Computed values

At the HSE06 level, As substituting for Al (site 3 of 3) in Al4CO4 (space group Cmc21) (1 in 16) shows a cell length a of 5.787 Å, a lattice constant b of 8.551 Å, a lattice parameter c of 9.026 Å, a ⟨d⟩ from the doped site to its 4 NNs of 2.098 Å and a volumetric strain based on volume per atom of 0.085 %. According to r2SCAN, Ni substituting for Cu in MgYCu4 (space group F-43m) (1 in 16) has a cell length a of 7.152 Å, a ⟨d⟩ from the doped site to its 6 NNs of 2.518 Å and a volumetric strain based on volume per atom of -0.705 %. According to r2SCAN, a Sr_La center (13-fold site) in trigonal La6CoTe2 (space group P31m) (1 of 18 replaced) (remark: doubtful: the cells may differ in a second way, such as a distortion that only some of them made, so their differences needn't come from the stated change) has a cell length a of 8.817 Å, a lattice parameter c of 4.095 Å, a ⟨d⟩ from the doped site to its 13 NNs of 3.780 Å and a volumetric strain based on volume per atom of 1.129 %. According to r2SCAN, W substituting for Hf in HfO2 (space group Pca21) (1 in 8) has a cell length a of 5.226 Å, a lattice constant b of 5.021 Å, a lattice parameter c of 5.046 Å, a ⟨d⟩ from the doped site to its 7 NNs of 2.109 Å and a volumetric strain based on volume per atom of -0.838 %.